First-principles data

When PdGa4 (P-42_1c) is calculated with r2SCAN, the formation energy is -0.17 eV/atom.